Task: estimate the PBEsol result for a (010) film of Ag3O4 (about 9 Å thick, with C for the outermost O).
Answer: electronic density of states near the Fermi level (within about 0.2 eV) 0.398 states/eV per atom

Q: What does HSE12s give for hexagonal CaYPd4Al2(11-20) surface (space group P-6m2) (8.6 Å thick)?
A: The electronic density of states near the Fermi level (within about 0.2 eV) is 0.431 states/eV per atom.

Task: estimate the PBEsol result for tetragonal Y3Cu2Al(110) surface (space group P4/mmm) (4.9 Å thick).
Answer: electronic density of states near the Fermi level (within about 0.2 eV) 1.214 states/eV per atom

Task: estimate the r²SCAN+SOC result for the (10-10) surface of ScAuIn (space group P-62m) (4.4 Å film).
Answer: electronic density of states near the Fermi level (within about 0.2 eV) 0.994 states/eV per atom

Task: estimate the PBEsol result for a film, in (001) orientation, of MoIrAl (film thickness ca. 11 Å, Miller–Bravais indices {10-10} in the hexagonal parent, Ge substitution at the outermost Al positions).
Answer: electronic density of states near the Fermi level (within about 0.2 eV) 0.502 states/eV per atom

Q: What does PBEsol give for orthorhombic MoPt2 (space group Immm)?
A: The electronic density of states near the Fermi level (within about 0.2 eV) is 0.612 states/eV per atom and the average vF is 5.329 10⁵ m/s.

Task: estimate the BEEF-vdW result for α′-Ag3In(111) surface (space group Pm-3m) (7.2 Å thick) (remark: doubtful: the k-mesh, or the interpolation on it, may be too coarse).
Answer: electronic density of states near the Fermi level (within about 0.2 eV) 0.579 states/eV per atom

Q: What does HISS give for cubic NbW(111) surface (space group Fd-3m) (7.4 Å thick)?
A: The electronic density of states near the Fermi level (within about 0.2 eV) is 0.865 states/eV per atom.